Computed values

MnPdGa (P63/mmc, No. 194) by r²SCAN → shear modulus 48 GPa, Young's modulus 128 GPa
beta-MnO2 by r²SCAN → shear modulus 118 GPa, Young's modulus 308 GPa